Computed values

gaseous Mn(NH2)(CO)3, name: amidotricarbonylmanganese; ωB97M-V without VV10//ωB97X-D3(BJ); molecular dipole moment 2.05 D
gaseous MoH(EtCp)2(SiH3); ωB97X-D3(BJ); molecular dipole moment 3.56 D